First-principles data

Task: estimate the DFT (r2SCAN) result for the O(i)–O(i) pair in sapphire (Al2O3) (charge +2, C1 symmetry, atom: the defect's O with the shorter distance to its nearest O, with 1 O and 1 Al as neighbours).
Answer: bond angle O-O-Al 104 degrees